PdPt2Cu6 [R-3m, no. 166]
functional: r²SCAN
colour CIELAB (L*): 82
colour CIELAB (a*): 1
colour CIELAB (b*): -2
colour CIELAB (C*): 2

A15 Fe
functional: r²SCAN
colour CIELAB (L*): 81
colour CIELAB (a*): -3
colour CIELAB (b*): 5
colour CIELAB (C*): 6

NiThI [C2/m, no. 12]
functional: r2SCAN+rVV10
colour CIELAB (L*): 65
colour CIELAB (a*): -4
colour CIELAB (b*): 1
colour CIELAB (C*): 4

FePd3Pt4 [I4/mmm]
functional: r²SCAN
colour CIELAB (L*): 87
colour CIELAB (a*): 1
colour CIELAB (b*): 2
colour CIELAB (C*): 2

Sr2Mg2Zn [C2/c, no. 15]
functional: r²SCAN
colour CIELAB (L*): 86
colour CIELAB (a*): -1
colour CIELAB (b*): 4
colour CIELAB (C*): 4

Sr3PtAg [Cmmm, no. 65]
functional: r²SCAN
colour CIELAB (L*): 77
colour CIELAB (a*): 1
colour CIELAB (b*): 17
colour CIELAB (C*): 17

BaPtP2 [P2/m]
functional: r²SCAN
colour CIELAB (L*): 69
colour CIELAB (a*): 5
colour CIELAB (b*): 2
colour CIELAB (C*): 5

Sr2Al3Si4 [Cmce]
functional: r²SCAN
colour CIELAB (L*): 82
colour CIELAB (a*): 0.00
colour CIELAB (b*): 1
colour CIELAB (C*): 1

Ca4TlPbN2 [Amm2, no. 38]
functional: r²SCAN
colour CIELAB (L*): 74
colour CIELAB (a*): 4
colour CIELAB (b*): 10
colour CIELAB (C*): 11

LaZn2As2 [P-3m1, no. 164]
functional: r²SCAN
colour CIELAB (L*): 70
colour CIELAB (a*): 0.00
colour CIELAB (b*): -3
colour CIELAB (C*): 3

YSn4 [Imma, no. 74]
functional: r²SCAN
colour CIELAB (L*): 89
colour CIELAB (a*): 1
colour CIELAB (b*): 3
colour CIELAB (C*): 3

YZr2Cu4Ge4 [Immm]
functional: r²SCAN
colour CIELAB (L*): 76
colour CIELAB (a*): 0.00
colour CIELAB (b*): 1
colour CIELAB (C*): 1

AgAuZn14 [Amm2, no. 38]
functional: r²SCAN
colour CIELAB (L*): 92
colour CIELAB (a*): 0.00
colour CIELAB (b*): -3
colour CIELAB (C*): 3

HfPdPt [P-3m1, no. 164]
functional: r²SCAN
colour CIELAB (L*): 74
colour CIELAB (a*): -1
colour CIELAB (b*): -3
colour CIELAB (C*): 4

AuTi4S8 [F-43m, no. 216]
functional: r²SCAN
colour CIELAB (L*): 66
colour CIELAB (a*): -3
colour CIELAB (b*): 6
colour CIELAB (C*): 7

TmP [Fm-3m]
functional: r²SCAN
colour CIELAB (L*): 66
colour CIELAB (a*): 1
colour CIELAB (b*): 2
colour CIELAB (C*): 3

ZrRhAuZn [I-4m2, no. 119]
functional: r²SCAN
colour CIELAB (L*): 79
colour CIELAB (a*): -1
colour CIELAB (b*): 6
colour CIELAB (C*): 6

Mn2Fe7 [P-3m1, no. 164]
functional: r²SCAN
colour CIELAB (L*): 74
colour CIELAB (a*): 0.00
colour CIELAB (b*): 2
colour CIELAB (C*): 2

Zr4CuAu [P4/mmm]
functional: r²SCAN
colour CIELAB (L*): 80
colour CIELAB (a*): -1
colour CIELAB (b*): -4
colour CIELAB (C*): 4

La3Pt7B2 [R-3m, no. 166]
functional: r²SCAN
colour CIELAB (L*): 77
colour CIELAB (a*): 3
colour CIELAB (b*): 7
colour CIELAB (C*): 7

Y2Ti2Ge2C [I4/mmm, no. 139]
functional: r²SCAN
colour CIELAB (L*): 76
colour CIELAB (a*): -1
colour CIELAB (b*): 2
colour CIELAB (C*): 2

BaIrInSn [R3m]
functional: r²SCAN
colour CIELAB (L*): 76
colour CIELAB (a*): 3
colour CIELAB (b*): 15
colour CIELAB (C*): 15

Sc2Zn2Al [Immm, no. 71]
functional: r²SCAN
colour CIELAB (L*): 78
colour CIELAB (a*): 1
colour CIELAB (b*): 10
colour CIELAB (C*): 10

Sc2AgAu2Zn3 [P-4m2]
functional: r²SCAN
colour CIELAB (L*): 76
colour CIELAB (a*): 7
colour CIELAB (b*): 13
colour CIELAB (C*): 15

La2Cu4AlSi3 [P-4m2, no. 115]
functional: r²SCAN
colour CIELAB (L*): 75
colour CIELAB (a*): -2
colour CIELAB (b*): 1
colour CIELAB (C*): 2

Rh2AuGe4 [R-3m, no. 166]
functional: r²SCAN
colour CIELAB (L*): 77
colour CIELAB (a*): 1
colour CIELAB (b*): -2
colour CIELAB (C*): 2

WB2 [Pmmn, no. 59]
functional: r²SCAN
colour CIELAB (L*): 75
colour CIELAB (a*): 1
colour CIELAB (b*): 2
colour CIELAB (C*): 2

Y3Zn2Al9 [Immm, no. 71]
functional: r²SCAN
colour CIELAB (L*): 83
colour CIELAB (a*): 0.00
colour CIELAB (b*): 0.00
colour CIELAB (C*): 1

SrNi4Si4 [P42/nmc, no. 137]
functional: r²SCAN
colour CIELAB (L*): 77
colour CIELAB (a*): 2
colour CIELAB (b*): 2
colour CIELAB (C*): 2

Heusler ScNi2Sn
functional: r²SCAN
colour CIELAB (L*): 72
colour CIELAB (a*): 13
colour CIELAB (b*): 7
colour CIELAB (C*): 15

Mo2Ga2Al7 [C2/m, no. 12]
functional: r²SCAN
colour CIELAB (L*): 76
colour CIELAB (a*): -3
colour CIELAB (b*): 0.00
colour CIELAB (C*): 3

LaIr3B2 [P6/mmm, no. 191]
functional: r²SCAN
colour CIELAB (L*): 78
colour CIELAB (a*): -1
colour CIELAB (b*): 9
colour CIELAB (C*): 9